DFT results

According to r2SCAN+U, Ba6Co7F26 in Cm has a nearest neighbours (Co–F) of 1.96 Å and a nearest neighbours (Ba–F) of 2.59 Å.
At the r²SCAN level, hexagonal K₃SmGa₃B₁₂S₁₂I in #182 shows a nearest neighbours (B–B) of 1.76 Å, a nearest neighbours (B–S) of 1.85 Å, a nearest neighbours (Ga–S) of 2.24 Å, a nearest neighbours (Sm–S) of 2.84 Å, a nearest neighbours (K–S) of 3.28 Å and a nearest neighbours (K–I) of 3.66 Å.
At the r2SCAN+rVV10 level, C9H6Br2Cl2N4O2 in P-1 shows a nearest neighbours (H–N) of 1.01 Å, a nearest neighbours (C–H) of 1.08 Å, a nearest neighbours (C–O) of 1.21 Å, a nearest neighbours (C–C) of 1.34 Å, a nearest neighbours (C–N) of 1.34 Å and a nearest neighbours (C–Cl) of 1.73 Å.
At the r²SCAN level, orthorhombic Ca₈Pd₃Pt₂ in #65 shows a nearest neighbours (Ca–Pd) of 2.99 Å and a nearest neighbours (Ca–Pt) of 3.00 Å.